DFT results

compound, space group, functional, remark, energy of mixing from TiSnS4 and HfSnS4 in the Imma structure [meV/atom]
Sn2TiHfS8, C2/m, DFT-LDA, doubtful: it includes the strain energy of another functional's geometry, 2.919